formula; symmetry; system; theory; result; experiment
As1 Cs1 K1; No. 127; (221) surface plane; r²SCAN+rVV10; work function 2.12 eV; -
ferroelectric LiNbO₃; -; -; r²SCAN; computed band gap 4.01 eV; band gap 4.0 eV (approximate)
Cu6HfTaTe7I; R3m; -; r²SCAN+rVV10; formation energy -0.21 eV/atom; -
dehydroxylated pyrophyllite (Al2Si4O11); P-1; -; Boltzmann equation in r²SCAN+D4; "share of the lattice thermal conductivity that is tunnelling between modes at 300 K by the Boltzmann equation in r2SCAN 7.11 %; mean lattice thermal conductivity at 300 K by the Boltzmann equation in r2SCAN 8.02 W/(m K); mean width of the phonons, as a share of their frequency, in r2SCAN with dispersion forces at 300 K 2.3 %; lattice thermal conductivity in r2SCAN with dispersion forces at 300 K in the worst direction 1.42 W/(m K); ratio of the best direction's lattice thermal conductivity to the worst's at 300 K by the Boltzmann equation in r2SCAN 8.91"; -